{"formula": "cubic diamond (C)", "case": "complex of the carbon self-interstitial and a sulfur substitutional (C_{i}–S_{C}), charge +1, spin 1/2, about C1 symmetry, nucleus: C with 3 C at 1.33 to 1.44 Å, part of the defect and with the most spin", "xc": "DD-PBE0 on HSE06 geometries", "isotropic HFCC for ¹³C [MHz]": 80.1, "dipolar ¹³C hyperfine coupling constant T (A∥ = a_iso + 2T) [MHz]": 78.0, "Voronoi spin population of the atom [electrons]": 0.645}
{"formula": "4H-SiC", "sg": "P63mc", "case": "complex of an aluminum-on-silicon substitution and an aluminum-on-silicon substitution (Al_{Si}–Al_{Si}), 4H polytype, charge 0, spin 1, on the quasi-cubic site of Si and the quasi-cubic site of Si, about Cs symmetry, nucleus: C with 2 Si at 1.83 to 1.84 Å and 2 Al at 1.98 to 1.99 Å, with the most spin", "xc": "DFT-HSE06", "remark": "the ground state is unsure; probably depends on the cell's size", "isotropic HFCC for ¹³C [MHz]": 12.2, "dipolar ¹³C hyperfine coupling constant T (A∥ = a_iso + 2T) [MHz]": 14.4, "Voronoi spin population of the atom [electrons]": 0.363, "net s-electron spin within the atom's projector augmented-wave sphere [electrons]": 0.010, "PAW-sphere p spin population of the atom [electrons]": 0.206}